Al2Ga3InSb6 in Pmm2 was studied in DFT (PBEsol), where its Hill shear modulus equals 28.19 GPa, its Young's modulus (Voigt–Reuss–Hill average) equals 71.40 GPa, its Hill-averaged Poisson ratio equals 0.266, its H_V (empirical estimate) equals 4.257 GPa and its longitudinal acoustic velocity (polycrystalline average) equals 4.145 km/s.
Within DFT (PBEsol), ClNa2ORb in P4/mbm is found to have a Hill shear modulus of 16.50 GPa, a Young's modulus (Voigt–Reuss–Hill average) of 39.41 GPa, an elastic stiffness constant C11 of 61.25 GPa, an elastic stiffness constant C12 of 7.84 GPa, an elastic stiffness constant C13 of 3.14 GPa and an elastic stiffness constant C33 of 45.52 GPa.